Simulation summary

compound, symmetry, theory, remark, result, experiment
SrCdSb2, "Imm2, No. 44", DFT-HSE06, -, calculated min. direct gap 0.52 eV, -
LiScCl2, "P63/mmc, No. 194", DFT-r2SCAN, -, calculated min. direct gap 0.99 eV, -
Rb3AlAs2, "Ibam, No. 72", DFT-HSE06, -, calculated min. direct gap 1.03 eV, -
ordered Cs0.75Li0.25Pb, "Cmcm, No. 63", DFT-HSE06, -, calculated min. direct gap 0.99 eV, -
BaThO3 (barium thorate), "Pnma, No. 62", DFT-HSE06, -, calculated min. direct gap 5.53 eV, -
RbNa3Pt2C4, "Pm, No. 6", r2SCAN+rVV10, -, calculated min. direct gap 0.27 eV, -
CsSbF6 (cesium hexafluoroantimonate), "R-3, No. 148", r2SCANh, -, calculated min. direct gap 7.71 eV; density 4.24 g/cm³; formation energy ΔEcp relative to the most competing phases -101 meV per atom, -
Mn3CrO6, Ia-3, DFT-r2SCAN, -, calculated min. direct gap 1.07 eV, -
S3O3F10, P1, r2SCAN+D4, -, calculated min. direct gap 4.38 eV, -
NaVWO6, "P-1, No. 2", DFT-HSE06, -, calculated min. direct gap 4.54 eV, -
LiBe3BO5, "P1, No. 1", DFT-r2SCAN, -, calculated min. direct gap 8.59 eV, -
NaSi2BO6, P-4, DFT-r2SCAN, -, calculated min. direct gap 6.01 eV, -
Mg2FeRh3S8, "R3m, No. 160", DFT-r2SCAN, -, calculated min. direct gap 0.68 eV, -
PbI2, Pa-3, DFT-HSE06, -, calculated min. direct gap 2.86 eV, "PbI2 (2H, P-3m1): band gap 2.55 eV (series limit of Wannier exciton lines, optical absorption)"
BaFeSiO4, "Pm, No. 6", r2SCAN+U, -, calculated min. direct gap 2.66 eV, -
K3VO4, P213, DFT-r2SCAN, -, calculated min. direct gap 4.49 eV, -
NaBF4 (sodium tetrafluoroborate), "I-42m, No. 121", DFT-HSE06, -, calculated min. direct gap 10.67 eV; density 2.50 g/cm³; formation energy ΔEcp relative to the most competing phases 8 meV per atom, "NaBF4 (orthorhombic, Cmcm): density 2.47 g/cm³ (293 K)"
CaPoO3, "P63, No. 173", DFT-HSE06, -, calculated min. direct gap 5.47 eV, -
NiFe2O2F4, "P42/mnm, No. 136", r2SCAN+U, -, calculated min. direct gap 2.47 eV, -
Sr2CaNbN3, "P21/m, No. 11", DFT-HSE06, -, calculated min. direct gap 1.57 eV, -
RbCl3, P6222, DFT-HSE06, -, calculated min. direct gap 3.49 eV, -
Ag2VO4, Imma, DFT-r2SCAN, -, calculated min. direct gap 0.47 eV, -
SiS2 (silicon disulfide), "P21/c, No. 14", DFT-HSE06, -, calculated min. direct gap 4.17 eV, -
Ba2CdBi2, "Ibam, No. 72", DFT-HSE06, -, calculated min. direct gap 0.77 eV, -
MgAl2C2, "P63/mmc, No. 194", DFT-r2SCAN, -, calculated min. direct gap 0.99 eV, -
CsLuPoTe, "I212121, No. 24", HSEsol, -, calculated min. direct gap 2.88 eV; density 5.55 g/cm³; formation energy ΔEcp relative to the most competing phases 223 meV per atom, -
K3AgCrO5, "Cmcm, No. 63", r2SCAN+U, -, calculated min. direct gap 0.98 eV, -
SrY2S4, "Cmcm, No. 63", DFT-HSE06, -, calculated min. direct gap 2.62 eV, "SrY2S4 (orthorhombic, Pnma): band gap 3.1 eV"
K2S2O5, "P21/m, No. 11", DFT-HSE06, -, calculated min. direct gap 4.80 eV, -
Na3TaO4, P2/c, DFT-HSE06, -, calculated min. direct gap 6.36 eV, -
NaCoF3, Cc, DFT-PBE, -, calculated min. direct gap 1.19 eV, -
LiTmF4, "P4/nbm, No. 125", DFT-HSE06, 4f levels left out, calculated min. direct gap 10.01 eV, -